Computed values

formula  symmetry  case  functional  remark  result
orthorhombic molybdenum rhenium sulfide (Mo3ReS8)  #25  +1% axial strain in the [100] direction  optB88-vdW  -  electronic density of states near the Fermi level (within about 0.4 eV) 0.249 states/eV per atom
CoNiSi4  R-3m  -1% uniaxial strain along [11-20]  DFT-PBEsol  -  electronic density of states near the Fermi level (within about 0.4 eV) 0.199 states/eV per atom; E_strain 0.907 meV atom⁻¹; axial stress under uniaxial loading (tensile positive) -2.245 GPa
Mn7FeNi8  Fmmm  +1% uniaxial strain along [100]  DFT-PBE  -  electronic density of states near the Fermi level (within about 0.4 eV) 0.829 states/eV per atom; degree of spin polarisation around EF -51.05 %; maximum local spin moment 3.464 Bohr magnetons; E_strain 0.166 meV atom⁻¹; axial stress under uniaxial loading (tensile positive) 0.384 GPa
monoclinic intermetallic AuCu5Sn4Bi2  #8  -  DFT-r2SCAN  -  electronic density of states near the Fermi level (within about 0.4 eV) 0.363 states/eV per atom
tetragonal yttrium vanadium arsenide (YVAs2)  #123  biaxial ε∥ = -1.5%, (001) plane  DFT (LDA)  -  electronic density of states near the Fermi level (within about 0.4 eV) 0.759 states/eV per atom; maximum local spin moment 2.207 Bohr magnetons
tetragonal niobium vanadium oxide (NbVO4)  #109  -1.5% axial strain in the [001] direction  DFT-PBE  -  electronic density of states near the Fermi level (within about 0.4 eV) 0.385 states/eV per atom; degree of spin polarisation around EF 73.73 %; maximum local spin moment 1.600 Bohr magnetons
monoclinic iridium cobalt silicide (IrCoSi)  #6  -  DFT-PBEsol  -  electronic density of states near the Fermi level (within about 0.4 eV) 0.758 states/eV per atom; degree of spin polarisation around EF -3.10 %; maximum local spin moment 0.543 Bohr magnetons
trigonal zirconium tungsten molybdenum sulfide (Zr2WMoS8)  #156  +0.75% axial strain in the [1-100] direction  DFT (LDA)  doubtful  electronic density of states near the Fermi level (within about 0.4 eV) 0.159 states/eV per atom
tetragonal strontium ruthenium tin oxide (Sr2RuSnO6)  #87  -  DFT-PBEsol  -  electronic density of states near the Fermi level (within about 0.4 eV) 0.364 states/eV per atom; degree of spin polarisation around EF -81.16 %; maximum local spin moment 1.376 Bohr magnetons
trigonal zirconium titanium nitride (ZrTiN2)  #156  -  DFT (LDA)  -  electronic density of states near the Fermi level (within about 0.4 eV) 0.364 states/eV per atom
trigonal Bi4Nb2Te5Se  #156  fixed Bi4Sb2Te5Se cell  PBE+D3(BJ)  -  electronic density of states near the Fermi level (within about 0.4 eV) 0.924 states/eV per atom
hexagonal titanium germanide (Ti5Ge3)  #193  -1% axial strain in the [1-100] direction  DFT-r2SCAN  -  electronic density of states near the Fermi level (within about 0.4 eV) 0.645 states/eV per atom